Simulation summary

Crystal & Case & Method & Remark & Result \\
\hline
Mn at the Rh/TiN coincidence phase boundary with (111) planes facing each other and N-terminated TiN & A = 1.00 nm² per solute, coincidence lattice of 16:13 surface meshes, azimuthal rotation 13.9°, TiN strained by -0.4% and -0.4% & r2SCAN & this method missed its lab check; an idealized interface, with no sites tried inside the TiN; the host has moments that may be an artifact & solute-induced change in the work of separation per solute atom in the Rice-Wang model, solute on the Rh side after fracture (negative = embrittling) 0.36 eV; change in work of separation per area for cleavage that leaves the solute on rhodium 0.06 J m-2 \\
W-for-Al substitution at the CSL interface of Al$_3$Sc(111) and WC-type TaN(0001) (Ta-terminated) & A = 0.87 nm² per solute, coincidence lattice of 1:4 surface meshes, azimuthal rotation 0°, TaN strained by -1.6% and -1.6% & r2SCAN & this method missed its lab check; an idealized interface, with no sites tried inside the TaN; the host has moments that may be an artifact; the conductor would break within itself first & change in ideal work of separation per segregant atom, Rice-Wang thermodynamic model, segregant on the Al$_3$Sc fracture surface (negative if embrittling) 0.04 eV; solute-induced change in the work of separation per unit area, with the solute left on the Al$_3$Sc fracture surface 0.01 J m-2 \\
Te-doped Σ3 (111)[1$\bar{1}$0] symmetric tilt grain boundary of fcc Cu & one segregated atom for every 0.66 nm² of boundary & RPBE & only its sign in r2SCAN was checked against measurements & ΔW$_{sep}$ per solute atom (Rice-Wang), solute at the most stable site of either fracture surface, negative for embrittlement -2.28 eV \\
aluminum at the coincidence-lattice interface of iridium (111) with the (0001) face of β-phase Si$_3$N$_4$ & A = 1.60 nm² per solute, coincidence lattice of 25:3 surface meshes, azimuthal rotation 30°, Si$_3$N$_4$ strained by 3.2% and 3.2% & RPBE & the same calculation in r2SCAN missed its lab check; an idealized interface, with no sites tried inside the Si3N4; the fracture surfaces are metastable; includes a transfer of charge that parted faces wouldn't have & change in ideal work of separation per segregant atom, Rice-Wang thermodynamic model, segregant on the Si$_3$N$_4$ fracture surface (negative if embrittling) 1.27 eV \\
Ti at the coincidence interface of Cu(111) with two sheets of graphene & one solute atom per 0.66 nm², matched at 12:13 surface cells, rotated by 16.1°, graphene strained by -1.5% and -1.5% & r²SCAN+rVV10 & the same calculation in r2SCAN missed its lab check; an idealized interface, with no sites tried inside the graphene & solute-induced change in the work of separation per solute atom in the Rice-Wang model, solute on the Cu side after fracture (negative = embrittling) 0.11 eV; change in work of separation per area for cleavage that leaves the solute on copper 0.03 J m-2 \\
Ta at a Sc site of the [1$\bar{1}$0] Σ3 (112) symmetric tilt grain boundary in ordered L1_2 Al$_3$Sc & one segregated atom for every 1.64 nm² of boundary & r2SCAN & not checked against measurements; the host has moments that may be an artifact; the cut leaves faces that lie above the crystal's plain ones & ΔW$_{sep}$ per solute atom (Rice-Wang), solute at the most stable site of either fracture surface, negative for embrittlement -0.02 eV; solute-induced change in work of separation, with the solute at its most stable site on either fracture surface 0.00 J m-2; segregation energy at the free surface for the solute in its preferred site on either fracture surface, zero at a substitutional site in bulk Al$_3$Sc (negative = segregates) -0.71 eV \\
Mo in place of Ti at the coincidence-lattice heterointerface of C54 TiSi$_2$(001) and Si-terminated 3C-SiC(111) & solute coverage of one atom per 0.59 nm², surface unit cells matched 3:7, relative rotation 10.7°, 1.6% and 1% strain on SiC, a < b < c setting & RPBE & the same calculation in r2SCAN missed its lab check; an idealized interface, with no sites tried inside the SiC & change in ideal work of separation per segregant atom, Rice-Wang thermodynamic model, segregant on the TiSi$_2$ fracture surface (negative if embrittling) 0.11 eV \\
Al substituting for Ta at the (10-12) twin boundary in WC-type TaN & one solute atom per 0.69 nm² & PBEsol & not checked against measurements & Rice-Wang ΔW$_{sep}$ per solute, no solute migration to a better surface site after cleavage (< 0 embrittling) -0.57 eV \\
interstitial Cu at the Σ5 (210)[001] symmetric tilt grain boundary in rock-salt TiN & one segregated atom for every 0.80 nm² of boundary & PBEsol & not checked against measurements & ΔW$_{sep}$ per solute atom (Rice-Wang), solute at the most stable site of either fracture surface, negative for embrittlement 0.34 eV \\
interstitial H at the (110) twin boundary in NiSi with the MnP structure & one segregated atom for every 0.68 nm² of boundary & PBEsol & not checked against measurements; the fracture surfaces are metastable & ΔW$_{sep}$ per solute atom (Rice-Wang), solute at the most stable site of either fracture surface, negative for embrittlement -1.40 eV \\
substitutional P on Ru sites at the RuAl(110)/O-terminated α-quartz SiO$_2$(0001) coincidence interface & A = 1.26 nm² per solute, coincidence lattice of 10:6 surface meshes, azimuthal rotation 0°, SiO$_2$ strained by 1.1% and -1% & r2SCAN & this method missed its lab check; an idealized interface, with no sites tried inside the SiO2; the partner has distorted; may not be fully relaxed; the host has moments that may be an artifact; the interface was relaxed in a higher electronic state; the conductor would break within itself first; the fracture surfaces are metastable; the bare oxygen-rich face may have a lower form & change in ideal work of separation per segregant atom, Rice-Wang thermodynamic model, segregant on the RuAl fracture surface (negative if embrittling) 0.08 eV; solute-induced change in the work of separation per unit area, with the solute left on the RuAl fracture surface 0.01 J m-2 \\
Ge at the Rh/α-Al$_2$O$_3$ coincidence phase boundary, (111) plane of Rh against the Al-terminated (0001) plane of α-Al$_2$O$_3$ & A = 0.75 nm² per solute, coincidence lattice of 3:1 surface meshes, azimuthal rotation 30°, Al$_2$O$_3$ strained by -2.2% and -2.2% & RPBE & the same calculation in r2SCAN missed its lab check; an idealized interface, with no sites tried inside the Al2O3; the cell's two interfaces act on each other across the thin layer & solute-induced change in the work of separation per solute atom in the Rice-Wang model, solute on the Rh side after fracture (negative = embrittling) -0.52 eV \\
Ag atom at the [1$\bar{1}$00]-axis symmetric tilt grain boundary on the (11$\bar{2}$4) plane of hcp Ru & one segregated atom for every 0.65 nm² of boundary & r2SCAN & only its sign was checked against measurements; the host has moments that may be an artifact & ΔW$_{sep}$ per solute atom (Rice-Wang), solute at the most stable site of either fracture surface, negative for embrittlement -1.40 eV; solute-induced change in work of separation, with the solute at its most stable site on either fracture surface -0.35 J m-2 \\
Si solute at the CSL-matched Rh(111)‖Ti(0001) interface & A = 1.00 nm² per solute, coincidence lattice of 16:13 surface meshes, azimuthal rotation 13.9°, Ti strained by 1.6% and 1.6% & PBEsol & the same calculation in r2SCAN missed its lab check; an idealized interface, with no sites tried inside the Ti; a lower structure may exist; the conductor would break within itself first & solute-induced change in the work of separation per solute atom in the Rice-Wang model, solute on the Rh side after fracture (negative = embrittling) -0.64 eV \\
Fe solute at the CSL-matched Cu(111)‖Ru(0001) interface & A = 0.72 nm² per solute, coincidence lattice of 13:12 surface meshes, azimuthal rotation 16.1°, Ru strained by -2.7% and -2.7% & PBEsol & the same calculation in r2SCAN missed its lab check; an idealized interface, with no sites tried inside the Ru; the conductor would break within itself first & solute-induced change in the work of separation per solute atom in the Rice-Wang model, solute on the Ru side after fracture (negative = embrittling) 0.69 eV \\
magnesium on Ru sites in the RuAl(110) / Ti-terminated TiN(111) coincidence interface & A = 1.64 nm² per solute, coincidence lattice of 13:21 surface meshes, azimuthal rotation 11.3°, TiN strained by 1.7% and -1.2% & PBEsol & the same calculation in r2SCAN missed its lab check; an idealized interface, with no sites tried inside the TiN; the conductor would break within itself first & change in ideal work of separation per segregant atom, Rice-Wang thermodynamic model, segregant on the RuAl fracture surface (negative if embrittling) -1.57 eV \\